Calculations on the reaction Al-O + HF → Al-F + H-O of one molecule with one Al-O bond in amorphous HfAl2O5 (at one 1.82 Å bond picked as typical, with the attacked Al bonded to 5 O, and the leaving O to 3 Al at angles of 98° and 132° to the bond) with r2SCAN+rVV10 (remark: a learned potential made the glass; other bonds change too; the molecule splits at another bond first; the attacked bond doesn't fully break) yield a ZPE correction to ΔE_rxn (relative to the separated gas molecule and glass) of 0.14 eV.
Calculations on Au3 cluster adsorbed on clean GaN(101̄0) (unreacted adsorbed state) with DFT (PBEsol) (remark: the same calculation in r2SCAN+rVV10 missed its lab check; the flat form isn't level) yield an energy of the heaped or upright form less the flat-lying form of 0.41 eV.
Calculations on aniline adsorbed on a-Si₃N₄ surface bearing 4.3 NH₂ groups and 4.3 NH groups per nm² (1.16 nm² periodic slab, gas held at 10 Pa) with transition-state theory on r2SCAN+rVV10 (remark: not checked against measurements; one patch of a glass that a learned potential made; the reference surface relaxed to a lower form; the slab has a lower form) yield a log10 of the equilibrium fractional coverage of the molecular (non-dissociated) precursor state at 250 °C, ignoring its reactions of -5.2.
With r2SCAN with semicore states, we obtain for an O atom (bonded to 1 In, 1 Ga and 1 Zn at 1.91 to 2.02 Å) in a-InGaZnO (In:Ga:Zn = 1:3:2) (quenched structure 1, no defects) (remark: such values missed their lab check; a learned potential made the glass) a ¹⁷O quadrupole coupling constant (C_Q) of 5.14 MHz.
Calculations on a neutral C atom on N's site in Ga-adatom-stabilized clean GaN(0001̄)-(2×2) surface (A = 1.05 nm² per surface cell) with rev-vdW-DF2//r2SCAN+rVV10 (remark: r2SCAN+rVV10 missed its lab check; the polar slab has an unscreened field) yield a segregation energy from the fifth atomic layer to the top atomic layer (a site that bears an adatom) (negative if favourable) of -0.60 eV, a segregation energy from the fifth atomic layer to the top atomic layer (a threefold site) (negative if favourable) of -0.34 eV and an E_seg (atomic layer 5 → 3, negative if favorable) of -0.30 eV.
Calculations on the gas-phase reaction Mo(NtBu)2(NMe2)2 + H2O → Mo(NtBu)2(NMe2)(OH) + HNMe2 with PBE0-D3(BJ) yield a transition-state imaginary wavenumber (magnitude) of 683 cm^-1, a transition-state O-H bond length (bond being broken) of 1.137 angstrom, a transition-state Mo-N bond length (bond being broken) of 2.169 angstrom, a r‡(N···H), forming of 1.354 angstrom and a r‡(Mo···O), forming of 2.333 angstrom.
With DFT (r2SCAN), we obtain for a free-standing 0.48 nm thick (111) film of Au (Fm-3m) (2 atomic layers, 300 K, current along [10-1]) (remark: not checked against measurements) a ballistic electrical conductance per unit width with a rigid -0.2 eV shift of the Fermi level of 5.70 G₀/nm, a ballistic electrical conductance per unit width with a rigid -0.1 eV shift of the Fermi level of 5.99 G₀/nm, a ballistic electrical conductance per unit width with a rigid +0.1 eV shift of the Fermi level of 6.16 G₀/nm and a ballistic electrical conductance per unit width with a rigid +0.2 eV shift of the Fermi level of 5.95 G₀/nm.
Calculations on the loss of H⁺ from [Sn(OH)₂(H₂O)₄]²⁺ to form [Sn(OH)₃(H₂O)₃]⁺ in aqueous solution with ωB97M-V/SMD//B3LYP-D4 with 12 explicit outer waters (remark: this method missed its lab check; the method's mean absolute error on like measurements is 1.6 log units; a structure keeps a stray imaginary mode) yield a pKa (25 °C) of 0.1 and a standard Gibbs energy of reaction (ΔrG°) at 25 °C of 0.6 kJ/mol.
Calculations on polar orthorhombic (Pca21) Hf0.5Zr0.5O2 with Te on 6.25% of the cation sites (stress-free, one quasi-random Hf15Zr15Te2O64 cell, lowest unconstrained path found for polarization reversal in 32 formula units) with DFT (PBEsol) (remark: not checked against measurements) yield an energy barrier for polarization reversal of 50.8 meV per formula unit.
With r2SCAN with a full core hole, we obtain for an O atom (neighbours Ga at 1.83 Å (which has 4 O), In at 2.07 Å (5 O), In at 2.19 Å (6 O)) in a-InGaZnO (In:Ga:Zn = 5:1:6) (no defects, quench #2, broadening = 1 eV, energy calibrated to expt. ZnO peak) (remark: not checked against measurements; a learned potential made the glass) a cross section at the 1st of 2 maxima in the O K-edge NEXAFS spectrum of 1.02 Mb and an oxygen K-edge photoabsorption cross section at peak 2 of 2 of 0.75 Mb.
Calculations on the reaction O-H* + Hf(NMe2)4 → O-Hf(NMe2)3* + HNMe2 (Hf(NMe2)4 = tetrakis(dimethylamido)hafnium) at a full inhibitor layer of bis(dimethylamino)dimethylsilane (bound by SiMe2(NMe2)2 + H* → SiC4H12N* + C2H7N; 2.0 per nm²) on a-TiO₂ with a surface OH coverage of 4.1 per nm² (A = 1.46 nm² per cell) with rev-vdW-DF2//r2SCAN+rVV10 (remark: not checked against measurements; one patch of a glass that a learned potential made) yield an energy of the adsorbed products relative to the separated reactants of -1.38 eV and a reaction energy from the separated reactants to the separated products of -0.89 eV.
Calculations on one N atom replacing one O atom in amorphous In-Ga-Zn oxide (In:Ga:Zn atomic ratio 1:4:1) with HSE06 (relaxed in HSE06) (remark: a learned potential made the glass; not checked against measurements, and a related check on crystals missed) yield an O vacancy filling energy standard deviation across sites (½N₂ as the source, initial charge 0, final charge -1, Fermi energy at the CBM) of 0.55 eV and an O vacancy filling energy standard deviation across sites (½N₂ as the source, initial charge +2, final charge -1, Fermi energy at the CBM) of 0.75 eV.
With ωB97M-V/SMD//B3LYP-D4, we obtain for the third transition state in the aqueous cleavage of the Si-N bond of Si(CH3)2(NH2)-NHSiH3 (a cluster model of SiCN) by HF2⁻ (3 further explicit waters, etchant at 1 mol/L, associative path; at this point: Si-N breaks and H transfer) a WBI of the Si–N bond to the leaving group of 0.31, a charge of the central Si in Knizia's intrinsic atomic orbital scheme of 1.66 e and an intrinsic atomic orbital (IAO) charge of the departing nitrogen of -0.98 e.
With r2SCAN-D4//ωB97X-D3(BJ), we obtain for the gas-phase ligand exchange Rh(C2H4)2(acac) + BH3 → RhH(C2H4)2 + BH2OC(CH3)(CHC(CH3)(O)) (acac: acetylacetonate) (remark: not checked against measurements) a molar reaction enthalpy ΔrH at T = 298 K of -41.1 kJ/mol.
Calculations on ferroelectric orthorhombic (Pca2_1) ZrO₂(001) sandwiched between RuAl(110) electrodes under short-circuit conditions (tFE = 8 cation layers, RuAl (CsCl type) strained to the FE, abrupt interfaces, single domain, P referenced to Fm-3m fluorite) with LDA on r2SCAN+rVV10 geometries (remark: the same calculation in r2SCAN+rVV10 missed its lab check; includes any change in the interface's bonding) yield a switching-induced shift of the electron injection barrier (P away from minus toward the electrode) of -0.17 eV.
With optB88-vdW//rev-vdW-DF2, we obtain for the reaction cyclo[C(CHC)CHCHCHCH]* → CHCHCHC(CH)CHC* on Rh(111) precovered with 4.0 CO per nm² (1.01 nm² cell) (remark: the same calculation in rev-vdW-DF2 missed its lab check on clean surfaces' barriers) an activation barrier relative to the adsorbed reactant of 1.24 eV, a reverse activation barrier from the adsorbed product of 0.50 eV and a change in apparent activation energy relative to the clean surface, both measured from the gas phase of -0.24 eV.
Calculations on an isolated pair of neutral Tc and Te atoms (lowest electronic state found, classical scattering by the repulsive part of the potential, by centre-of-mass energy) with scalar-relativistic Hartree-Fock (remark: not checked against measurements) yield a momentum-transport cross section for collisions at 100 eV of 5.65 Å², a momentum-transport cross section for collisions at 300 eV of 3.54 Å², a momentum-transport cross section for collisions at 1000 eV of 1.94 Å² and a momentum-transport cross section for collisions at 3000 eV of 1.05 Å².
Calculations on the band of the symmetric N-H stretch of NH2 bonded to Hf (one mode per cell) at the reacting site after the step O-HfCl3* + NH3 → O-HfCl2(NH2)* + HCl (earlier: HfCl4 binds at O-H and loses Cl as HCl) on SiO₂(101) (α-cristobalite, 4.9 single silanols/nm²) (in-plane cell area of 1.6 nm²) with DFT (PBEsol) (remark: not checked against measurements; the product may have lower forms; rough, from few k-points) yield an IIR per cell (in-plane, x + y) of 42 km/mol.
Calculations on interstitial P in HfO2 (Pca21) with hybrid DFT (HSE06) (remark: a lower state may be missing; the host's gap may be too narrow; this method missed its lab check) yield an E(3+/+) - E_VBM of 3.52 eV, an E_CBM - E(3+/+) of 2.55 eV, an E(+/-) - E_VBM of 3.86 eV, an E_CBM - E(+/-) of 2.21 eV, an E(-/3-) - E_VBM of 4.34 eV and an E_CBM - E(-/3-) of 1.73 eV.
Calculations on a Ga atom (bonded to 4 O; 3.05 Å from the defect) at an O vacancy holding one H (charge -1; as H on metal; the missing O was bonded to 3 In and 1 Ga; nearest metals Ga at 2.0 Å, Ga at 2.2 Å, In at 2.3 Å, In at 2.3 Å and In at 2.9 Å) in a-InGaZnO₄ with DFT (r2SCAN) (remark: not checked against measurements; a learned potential made the glass; metals trap two of the electrons, and in HSE06 such forms are almost never as stable as charge +1; includes a lasting rearrangement of the glass; without the cell's charged background, about 0.2 eV higher per unit of positive charge; with the core hole its sign may differ) yield an initial-state Ga 1s binding energy relative to the average for gallium in the defect-free film of -0.17 eV and a change in the atom's initial-state Ga 1s binding energy on introducing the defect of -0.25 eV.
Calculations on Ti(NH)I2 adsorbed on N/Ti-terminated TiN(100) with rev-vdW-DF2 yield a minimum bond length from adsorbed-species titanium to surface nitrogen of 1.98 angstrom, a shortest Ti(adsorbate)–Ti(surface) bond length of 2.80 angstrom, a minimum bond length from adsorbed-species iodine to surface titanium of 3.09 angstrom, a minimum bond length from adsorbed-species nitrogen to surface titanium of 2.04 angstrom, an adsorbate Ti–I bond length of 2.68 angstrom and an adsorbate Ti–N bond length of 1.80 angstrom.
With LAK on r2SCAN geometries, we obtain for a Ga atom (neighbours O at 1.81, 1.83 and 1.87 Å; nearest metal Ga at 3.12 Å; 1.88 Å from the defect) with the most spin in its sphere at an O vacancy (charge +1; the missing O was bonded to 2 Ga and 1 Zn; nearest metals Ga at 1.9 Å, Zn at 1.9 Å, Ga at 1.9 Å, Ga at 3.1 Å and Ga at 3.3 Å) in a-InGaZnO (In:Ga:Zn = 1:2:1) (remark: not checked against measurements; a learned potential made the glass; the structure isn't a minimum in HSE06; the isotropic part lacks core polarization; this form is never the stable one in HSE06) an isotropic hyperfine coupling a_iso of gallium-69 of 874 MHz, a principal value of A(⁶⁹Ga) with the smallest magnitude of 825 MHz, a ⁶⁹Ga hyperfine tensor eigenvalue of second-largest magnitude of 825 MHz and a ⁶⁹Ga hyperfine principal value (largest in magnitude) of 971 MHz.
Calculations on N on O's site next to N on O's site in bixbyite In2O3 (Ia-3) (charge +1, spin 1/2, about C2 symmetry, nucleus: O with 4 In at 2.13 to 2.24 Å, 2.77 Å from the atom with the most spin, mean of 2 alike) with hybrid DFT (HSE06) yield a p-projected spin magnetization within the atom's PAW sphere of 0.021 electrons.
With optB88-vdW//r2SCAN+rVV10, we obtain for the reaction C4H10O3P* → C4H9* + HO3P* at a full inhibitor layer of butylphosphonic acid (bound by BuPO3H2 → PC4H10O3* + H*; 3.8 per nm²) on bare TiSi₂(001) in the C54 phase (A = 1.57 nm² per cell) (remark: r2SCAN+rVV10 missed its lab check on layers' densities and losses; the products may lie far above their lowest places; the slab has a lower form) a reaction energy to the adsorbed products of 1.95 eV.
Calculations on CHCCHCHCHC(ads) → CCHCHCHC(ads) + CH(ads) on Ir(111) with optB88-vdW//rev-vdW-DF2 (remark: the same calculation in rev-vdW-DF2 missed its lab check) yield an activation barrier relative to the adsorbed reactant of 0.91 eV.
Calculations on the surface reaction MoO(NH)(OH)Cl(ads) → Mo(NH)(OH)Cl(ads) + O(ads) on the Mo/N-terminated (001) plane of β-Mo₂N with optB88-vdW//rev-vdW-DF2 (remark: this method puts whole depositions too far uphill) yield an energy of reaction with all species adsorbed separately of 0.94 eV.
With hybrid DFT (HSE06), we obtain for a pair made of a H interstitial defect and substitutional F on the O site (Hᵢ–F_{O}) in alpha-alumina (R3̄c) (charge state +1, total spin 1/2, approximate point group C1) (remark: this charge is never the stable one) a sum of Al atomic spin populations of 0.01 electrons, a sum of F atomic spin populations of 0.03 electrons, a sum of H atomic spin populations of 0.66 electrons and a sum of O atomic spin populations of 0.29 electrons.
Calculations on I/Al(111) with 7.3 I atoms nm⁻² adsorbed on the originally clean surface (surface area of 0.83 nm² per cell) with r2SCAN+rVV10 (remark: a rebuilt layer, which a real surface needn't reach) yield a Q_Bader (mean) of added I bound to 1 Al of -0.73 e and a mean I-Al bond length for added I bonded to 1 Al of 2.489 angstrom.
Calculations on Cl substituting for Si at the Σ5 (310)[001] symmetric tilt grain boundary in fluorite CoSi2 (number of solute atoms per unit GB area = 1.12 nm⁻²) with DFT (r2SCAN) (remark: not checked against measurements; a lower structure may exist) yield a lowest segregation energy relative to the same kind of site in bulk CoSi₂ (negative if bound) of -2.27 eV.
With rev-vdW-DF2 on r2SCAN+rVV10 geometries, we obtain for the reaction Si-Si + HCl → Si-Cl + H-Si of one molecule with one Si-Si bond in a-SiC:H (42 at.% H, Si₄₀C₄₄H₆₀) (site-averaged over 3 representative bonds) (remark: barely checked against measurements; the glass is a bond-switching model; probably about 0.2 eV too low, to judge by coupled cluster on molecules; many such bonds gave no path) an ETS (vs. free gas + empty glass) of 1.61 eV and an E_act with respect to the molecule's most favorable state next to the bond of 1.43 eV.
With r2SCAN-D4//ωB97X-D3(BJ), we obtain for the gas-phase dissociative electron attachment e⁻ + Fe(OH)(Me-amd) → Fe(Me-amd) + OH⁻ (Me-amd: N,N'-dimethylacetamidinato) (remark: not checked against measurements; a ground state's spin is unsure) a 0 K thermochemical limit for the reaction of 3.05 eV.
With r2SCAN + transition-state theory, we obtain for a-In-Sn-O (In:Sn = 9:1) containing an H_i defect (structure 5, 153 atoms per cell) (remark: a learned potential made the glass; not checked against measurements) a ratio of proton to deuteron diffusivity at 100 °C of 1.2, a ratio of proton to deuteron diffusivity at 200 °C of 1.2, a ratio of proton to deuteron diffusivity at 300 °C of 1.3 and a ratio of proton to deuteron diffusivity at 400 °C of 1.3.